Computed values

At the HSE06@PBE level, a trigonal lanthanum yttrium oxide(112̄0) slab (space group P3m1) (7.6 Å film) shows an ionization energy of 5.4 eV.
At the LAK level, a Ge_{Al} center (site 2 of 2) in D022 vanadium trialuminide (1 in 27) shows a density of states within about 0.4 eV of the Fermi level of 0.192 states/eV per atom.